Simulation summary

InGeSb<sub>2</sub> (space group R-3m, No. 166)
functional: HSE06
bulk modulus: 61 GPa